DFT results

Q: What does DFT-PBEsol give for tetragonal dimolybdenum nitride ((001) plane strained biaxially by -1%)?
A: The εzz (z normal to the (001) plane) is 1.023 %.

Task: estimate the Stillinger-Weber (force field) result for zinc-blende ZnS (F-43m).
Answer: bulk modulus B 79 GPa
In the lab, it shows a bulk modulus of 77.1 GPa (cubic).